{"formula": "Br7SV3", "sg": "P3m1, #156", "xc": "r2SCAN+U+rVV10", "magnetic moment [μ_B/atom]": 0.55}
{"formula": "ILuSe", "sg": "Pmmn, #59", "xc": "r2SCAN", "atomic volume [Å³ per atom]": 35.6}
{"formula": "AgCdF4", "sg": "C2/m, #12", "xc": "r2SCAN", "site magnetic moment (max.) [Bohr magnetons]": 0.58, "μ_0M [T]": 0.00, "FM stabilisation energy against the most favourable competing order [meV per magnetic atom]": -3}
{"formula": "CeO6Ta2", "sg": "C2/m, #12", "xc": "PBE", "atomic volume [Å³ per atom]": 14.3}